Simulation summary

1. a-Al2O3 with OH coverage of 7.2 nm⁻², surface O atom (bonded to 3 Al; accepting an H bond from O; 2.9 Å below the adsorbate-free surface's top heavy atom) beside intact adsorbed SiH3Cl, adsorption density 0.90 nm⁻²: r²SCAN on r²SCAN+rVV10 geometries (remark: one small patch, and a learned potential made the glass; the surface is metastable, as it has a lower form; a bond of the surface opens) Bader charge of O (ground state) -1.63 e, Bader charge of O (with the core hole, counting its charge) -0.94 e
2. AuAl2 (purple gold) (space group Fm-3m, No. 225), neutral vacancy on the Au sublattice, Au chemical potential set to that of the pure element: r²SCAN+rVV10 on rescaled r²SCAN geometries (remark: not checked against measurements) defect formation energy 3.07 eV
3. gas-phase EI fragmentation pathway C3F3 + e⁻ → [CF2]⁺ + C2F + 2e⁻, parent molecule: trifluoropropargyl radical: ωB97M-V//ωB97X-D3(BJ) (remark: not checked against measurements) thermochemical threshold energy at 0 K 15.31 eV
4. 6.25 cat.% Ce-doped tetragonal ZrO2 (P42/nmc), dopants filling adjacent cation planes in turn normal to the polar-phase c axis, Zr30Ce2O64 supercell, cell shape and volume relaxed to zero stress: HSE06 (remark: not checked against measurements) mean optical permittivity 4.80
5. gas-phase dissociative ionization e⁻ + GaH2(NEtMe) → GaH2⁺ + NEtMe + 2 e⁻: ωB97M-V//ωB97X-D3(BJ) (remark: not checked against measurements) thermochemical threshold energy at 0 K 10.32 eV
6. Bi_5 on H-terminated Si(100)-(2×1), one H per dimer atom, minimum-energy configuration found, non-reacted with the surface: r²SCAN+rVV10 (remark: this method missed its lab check) binding energy per atom against free atoms (positive if bound) 1.97 eV
7. substitutional Mg–Hf pair on Al sites at the 180° (11-20) domain wall of wurtzite AlN, armchair inversion domain boundary, charge state 0, defect pair at (0.333, 0.667, 0) and (-0.667, -0.333, 0) in the nonpolar parent cell, wall area 107 Å² per pair, wall kept planar during motion: r²SCAN on r²SCAN+rVV10 geometries (remark: not checked against measurements) highest overall climb for the wall to pass the defect (easier direction) 2.131 eV, highest overall climb for the wall to pass the defect (harder direction) 2.131 eV, barrier for the same area of wall without the defect 2.048 eV
8. a-SiO2 with OH coverage of 4.1 nm⁻², O atom (in a molecule with no bond to the surface; bonded to C; one of 3 alike) of intact adsorbed tricarbonyl(1,3-cyclohexadiene)ruthenium, adsorption density 0.69 nm⁻²: HSE06 ΔSCF on r²SCAN+rVV10 geometries (remark: not checked against measurements; one small patch, and a learned potential made the glass; the surface is metastable, as it has a lower form) core-level O 1s binding-energy shift (relative to O bonded to C in gaseous Ru(chd)(CO)3) -0.47 eV
9. Hf5GaSn3 (space group P63/mcm, No. 193), r2SCAN-relaxed structure: r²SCAN with spin–orbit coupling + Boltzmann transport with a constant relaxation time (remark: the same calculation in r2SCAN missed its lab check on Hall coefficients for a constant mean free path; so anisotropic that a polycrystal's value can lie far from the mean) ordinary weak-field Hall coefficient at 295 K (negative if electron-like) (field along a) 1.45 ×10⁻¹⁰ m³/C, ordinary weak-field Hall coefficient at 295 K (negative if electron-like) (field along c) 1.95 ×10⁻¹⁰ m³/C, ordinary weak-field Hall coefficient at 295 K (negative if electron-like) (averaged over directions) 1.62 ×10⁻¹⁰ m³/C
10. amorphous Ga-Zn oxide (Ga:Zn = 1:5), Zn atom (bonded to 4 O; 3.26 Å from the defect) at an O vacancy holding two H (charge +2; as one H on metal and a hydroxyl; the missing O was bonded to 2 Ga and 1 Zn; nearest metals Ga at 1.4 Å, Zn at 1.9 Å, Ga at 2.3 Å, Zn at 3.6 Å and Zn at 3.6 Å): LAK on r²SCAN geometries (remark: such values missed their lab check; a learned potential made the glass; includes a lasting rearrangement of the glass) quadrupole coupling C_Q of ⁶⁷Zn 23.7 MHz
11. reaction CHCCHCCHCHO* + O* → CHCCHCCHCO* + OH* on the Ru(0001) surface: optB88-vdW//rev-vdW-DF2 (remark: the same calculation in rev-vdW-DF2 missed its lab check) activation barrier from the separately adsorbed reactants 1.57 eV
12. As dangling bond with mixed Al/Ga/In back bonds (one of each) near the As-terminated In0.5Ga0.5As(001)/Al2O3 interface, 1.0 Å into the In0.5Ga0.5As from interface 2, the lower As-terminated (001) face of In0.5Ga0.5As against Al2O3, total charge 0, reaction: As• + H2 → As-H + H: RPBE + transition-state theory with a kT/h prefactor (remark: one path at one site in one model; the released atom ends up bonded, not free; no saddle lies above both ends; not checked against measurements) log10 of the zero-point-corrected forward rate per second (at 125 °C) 3.5, log10 of the zero-point-corrected forward rate per second (at 400 °C) 7.6
13. the gas-phase reaction SnCl4(NH2Me) → SnCl4 + MeNH2: a collision-limit estimate on ωB97M(2)//PBE0-D3(BJ) (remark: not checked against measurements) log10 of an upper bound on the high-pressure rate constant in s⁻¹ (200 °C) 9.2, log10 of an upper bound on the high-pressure rate constant in s⁻¹ (300 °C) 10.7, log10 of an upper bound on the high-pressure rate constant in s⁻¹ (400 °C) 11.7
14. clean (100)-oriented TiN surface, reaction MoCl5 → MoCl4* + Cl* at a full inhibitor layer of trimethoxy(phenyl)silane (bound by SiPh(OMe)3 → SiC8H11O2* + CH3O*; 1.1 per nm²), less one molecule per cell,, slab cell with a surface area of 1.78 nm²: optB88-vdW//r²SCAN+rVV10 (remark: not checked against measurements) transition-state energy (relative to the separated reactants) -5.74 eV, activation barrier (from the adsorbed state) 0.74 eV, shift of the transition-state energy by the inhibitor (inhibited less uninhibited surface, each at its best site) -0.68 eV, reaction energy (from the separated reactants to the adsorbed products) -6.75 eV
15. amorphous oxide with a metal composition of In:Ga:Zn = 2:2:1, O atom (bonded to 3 Ga at 1.84 to 1.99 Å), pristine structure from quench run 5: r²SCAN with semicore states (remark: such values missed their lab check; a learned potential made the glass) quadrupole coupling C_Q of ¹⁷O 5.40 MHz
16. interstitial H near the interface of amorphous HfO2 on amorphous InGaZn4O7, 3.4 Å into the amorphous InGaZn4O7 from interface 1, bonded to 1 O at charge +1, bonded to 2 Zn at charge -1: TASK (remark: one site in one model; one charge is only metastable; the glass itself may hold the carrier; the same calculation in HSE06 missed its lab check) transition level above valence band of amorphous InGaZn4O7 (+1/-1) 2.51 eV
17. adsorbate-free W (110) facet, C atom (in C4H4; bonded to H and 2 C, and to 2 W of the surface) of reacted thiophene (split into C4H4 (on W) and S (on W)), adsorption density 0.88 nm⁻²: PBEsol ΔSCF on r²SCAN+rVV10 geometries (remark: not checked against measurements; other products may be lower) core-level C 1s binding-energy shift (relative to C bonded to H and 2 C in gaseous thiophene, after adding the adsorbate-free surface's work function) -1.15 eV
18. zinc-blende GaP (space group F-43m), interstitial P, charge +1, Cs symmetry, local vibrational mode: the 3rd highest of 6 found about its light atoms: r2SCAN (remark: further local modes may be missing) share of the mode's kinetic energy (on a P 2.19 Å from the defect's P, the higher in share of 2 such) 0.30, share of the mode's kinetic energy (on a P 2.19 Å from the defect's P, the lower in share of 2 such) 0.29, share of the mode's kinetic energy (on the defect's P) 0.14, share of the mode's kinetic energy (on a nearby P, the higher in share of 2 such) 0.09, share of the mode's kinetic energy (on a Ga 2.21 Å from the defect's P) 0.04, share of the mode's kinetic energy (on a nearby P, the lower in share of 2 such) 0.02
19. zinc-blende ZnSe (space group F-43m), Ga on Zn's site: r2SCAN distance from the Ga atom to its nearest neighbour, Se (charge +1) 2.42 Å, displacement of the Ga atom from the lattice site (charge +1) 0.01 Å
20. gaseous PtF2, partial pressure 10 Pa in 100 Pa of N2: unimolecular rate theory on r²SCAN-D4//PBE0-D3(BJ) (remark: the same calculation in ωB97M-V missed its lab check on main-group rates; spin-orbit coupling is treated only roughly; the program warned about an electronic state) log10 of an upper bound on the total one-step unimolecular decomposition rate in s⁻¹ (100 °C) -55.4, log10 of an upper bound on the total one-step unimolecular decomposition rate in s⁻¹ (200 °C) -41.4, log10 of an upper bound on the total one-step unimolecular decomposition rate in s⁻¹ (300 °C) -32.3, log10 of an upper bound on the total one-step unimolecular decomposition rate in s⁻¹ (400 °C) -26.0
21. GaN (space group F-43m), shifted antiphase boundary on (110): LDA on r²SCAN geometries (remark: not checked against measurements) fault energy 1360 mJ/m²
22. substrate-free ZrO2 film 8 cation layers thick, cut parallel to the (100) plane of the tetragonal P42/nmc crystal, top and bottom surfaces each with 3 HF added per 37 Å², Miller indices of the 3.6 × 3.6 × 5.2 Å cell: LDA on r²SCAN+rVV10 geometries (remark: not checked against measurements; it may have no barrier to the lower form; only metastable) surface energy (mean of both faces, relative to the crystal and free HF at 0 K) -0.99 J/m2, energy relative to the bulk monoclinic (P21/c) phase and free HF at 0 K -235.0 meV per cation
23. amorphous oxide with a metal composition of In:Ga:Zn = 4:2:3, O atom (bonded to 2 In and 1 Zn; 1.69 Å from the defect) at interstitial H (charge +1; as a hydroxyl; nearest metals Zn at 2.4 Å, In at 2.5 Å, Zn at 2.6 Å, In at 2.7 Å and Ga at 3.0 Å): LAK on r²SCAN geometries (remark: such values missed their lab check; a learned potential made the glass; the sign means little, as η is near 1) quadrupole coupling C_Q of ¹⁷O -2.86 MHz
24. gas-phase dissociation InCl2(dmae) → InCl(dmae) + Cl, dmae: 2-dimethylaminoethoxo: r²SCAN-D4//ωB97X-D3(BJ) (remark: not checked against measurements) bond dissociation energy at 0 K 3.96 eV
25. free-standing (01-11) film of 6 cation layers cut from hexagonal (P-3m1) La2O3, indices based on a 3.9 × 3.9 × 6.1 Å unit cell, 2×1 supercell, coverage of 1 H2O per 55 Å² on each side: r²SCAN+rVV10 (remark: not checked against measurements) change from the bulk in the spacing between cation layers 1 and 2 (counted from the surface, mean of both faces) 0.4 %, change from the bulk in the spacing between cation layers 2 and 3 (counted from the surface, mean of both faces) 0.5 %, change from the bulk in the spacing between cation layers 3 and 4 (counted from the surface, mean of both faces) -0.1 %
26. amorphous oxide with a metal composition of In:Ga:Zn = 3:1:1, O atom (bonded to 2 In and 1 Ga; 3.73 Å from the defect) at an O vacancy holding two H (charge +2; as one H on metal and a hydroxyl; the missing O was bonded to 2 In and 2 Zn; nearest metals In at 2.0 Å, Zn at 2.2 Å, In at 2.4 Å, Zn at 2.7 Å and Zn at 3.1 Å): LAK on r²SCAN geometries (remark: such values missed their lab check; a learned potential made the glass) quadrupole coupling C_Q of ¹⁷O 5.50 MHz
27. initially bare InP(110), after adsorbing 8.2 HBr per nm², 1.47 nm² cell: r²SCAN+rVV10 (remark: a rebuilt layer, which a real surface needn't reach; this method missed its lab check on level shifts) shift of the vacuum level from the unmodified surface (against the potential deep in the slab) 0.28 eV
28. Ge (germanium) (space group Fd-3m, No. 227), slip by 1/6[11-2] on (111), slip between the narrowly spaced planes (glide set), biaxial in-plane strain of −2%: r2SCAN (remark: not checked against measurements) unstable stacking fault energy (relaxed only along the normal) 1746 mJ/m², fraction of the slip at the energy's maximum (relaxed only along the normal) 0.5, greatest restoring stress (relaxed only along the normal) 24.65 GPa, fault energy after the whole slip (relaxed only along the normal) 59.9 mJ/m²
29. dimer-reconstructed Si0.5Ge0.5(100) bearing OH on Si and H on Ge in all dimers, in an alternating left-right pattern along the row, O atom (in C5H8O2; bonded to H and C; donating an H bond to O) of reacted acetylacetone (enol) (inserted into a surface Ge-Si bond), adsorption density 0.82 nm⁻²: HSE06 ΔSCF on r²SCAN+rVV10 geometries (remark: not checked against measurements; one random arrangement of the alloy; other products may be lower) core-level O 1s binding-energy shift (relative to O bonded to H and C in gaseous Hacac) -1.36 eV
30. interstitial H defect in the near-interface region of model 2 of the SiO2/Si(001) stack, interface 2, 0.4 Å deep in Si, 2 bonded Si neighbours when charged +1, 1 when charged -1: HISS (remark: one site in one model; a metastable level in HSE06; its depth differs with its charge; the same calculation in HSE06 missed its lab check) transition level above valence band of Si (+1/0) 1.14 eV
31. the aqueous cleavage of the Si-O bond of Si(CH3)-O at a corner of the cage Si4O6, whose other corners bear H (a cluster model of a low-k organosilicate) by H3PO4, 3 further explicit waters, etchant at 1 mol/L, associative path: ωB97M-V/C-PCM//B3LYP-D4 (remark: this method missed its lab check) Gibbs energy barrier at 25 °C (largest rise from the reactants or any minimum reached first) 78.0 kJ/mol, log10 of the Eyring rate per bond in s⁻¹ (25 °C, 1 mol/L of etchant) -0.9
32. 2H-aluminium nitride, B–vacancy complex (B_Al–V_N), charge +1, atom: Al with 3 N at 1.88 to 1.90 Å, 1.9 Å from the defect: HSE06 ΔSCF on r²SCAN geometries (remark: such values missed their lab check, which had only other elements) core-level Al 2p binding-energy shift (relative to the perfect crystal) 0.42 eV